LDA gives RuAlCl6 (R-3m) (-2% [0001] uniaxial strain) (remark: not the ground state) a largest on-site spin moment of 0.703 μB.